Simulation summary

| Compound | Symmetry | Case | Theory | Average volume per atom [Å³/atom] |
|---|---|---|---|---|
| rhombohedral ordered LiTa0.5Nb0.5O3 | #146 | +1% biaxial strain in the (11-20) plane | PBE | 11 |
| GaSb3SeTe5 | Imm2 | -1% uniaxial strain along [010] | PBEsol | 29 |